Calculations on the Co-Cu-In compound CoCu2In3 in P-3m1, no. 164 with DFT-PBEsol yield a bulk modulus of 117 GPa.

Calculations on Ta6Sn2As (tantalum tin arsenide) in P-62m, no. 189 with DFT-PBEsol yield a frequency of the lowest Γ-point optical mode (negative values denote imaginary frequencies) of 50.24 cm-1.

Calculations on CuAuAgIn in Pmm2 with DFT (LDA) yield a mean density of states in a window of roughly ±0.2 eV centred on EF of 0.320 states/eV per atom.

Calculations on Pb2CdSnS4 (lead cadmium tin sulfide) in R-3m, no. 166 with DFT (r2SCAN) yield an elastic stiffness coefficient c13 of 47.94 GPa, an elastic stiffness coefficient c33 of 93.60 GPa, an elastic stiffness coefficient c44 of 33.56 GPa, a Poisson's ratio νH in the Hill approximation of 0.315, an isotropic aggregate VP of 3.880 km s⁻¹ and a polycrystalline transverse sound velocity of 2.015 km s⁻¹.

Calculations on Ti2Rh2Co2ZnAl in Fmm2, no. 42 with SevenNet-l3i5 (machine-learned potential) yield a polycrystalline transverse sound velocity of 2.208 km s⁻¹ and a Debye characteristic temperature from elastic data of 312.7 K.

With TASK, we obtain for Ca3ZrTi2O9 (calcium zirconium titanium oxide) in P-3m1, no. 164 a directionally averaged hole effective mass (harmonic mean) of 1.634 mₑ.

With DD-r²SCANH, we obtain for InSiS3 in P-31m, no. 162 (ε_[1-100] = +2%, uniaxial) a calculated electronic band gap of 2.54 eV.

With HSE06+BSE, we obtain for SiBr4 in I-43m, no. 217 a ground-state direct-exciton binding energy of 2.389 eV, a lowest optically allowed excitonic transition energy of 4.086 eV, an absorption edge at α = 10 μm⁻¹ of 4.006 eV, a spectral reflectance at 589 nm of 7.232 % and a 589 nm refractive index of 1.736.

With EAM (force field), we obtain for TaCoNiPt in F-43m a V/N of 13.4 Å^3/atom.

Calculations on Ca3SeTe2 in P-3m1 with DFT (LDA) (remark: without LO-TO splitting) yield a highest optical phonon frequency at Γ of 247 cm-1.

With GFN1-xTB (tight binding), we obtain for Nb8Au in I4/mmm (-1% biaxial strain in the (001) plane) a strain-induced change in total energy of 0.917 meV per atom and a mean in-plane stress σ∥ (positive = tensile) of -0.944 GPa.

With DFT (r2SCAN), we obtain for Pb5SnS3Te3 in P3m1, no. 156 an absorption edge at α = 10 μm⁻¹ of 1.482 eV, a spectral reflectance at 589 nm of 57.74 %, a 589 nm refractive index of 6.213, a k (589 nm) of 2.603, a 193 nm refractive index of 1.060 and a k (193 nm) of 1.457.

Calculations on AgF2 (silver fluoride) in Immm, no. 71 with r²SCAN+D3(BJ) yield a maximum distance from Ag to its first-shell neighbors of 2.119 Å.

With DFT (r2SCAN), we obtain for Li2MnCl4 (lithium manganese chloride) in I-42m, no. 121 (ε_biax = +1.6% in the (001) plane) a max. atomic spin moment ms of 4.277 μ_B.

Calculations on NaLiRu2Se6 (sodium lithium ruthenium selenide) in C2, no. 5 with DFT-PBEsol yield a spectral reflectance at 589 nm of 37.48 %, a 589 nm refractive index of 3.112, a k (589 nm) of 1.732, a 193 nm refractive index of 1.774 and a k (193 nm) of 1.496.

Calculations on Ti3Se (titanium selenide) in Cmcm, no. 63 with hybrid DFT (HSE06) yield a calculated electronic band gap of 0.00 eV.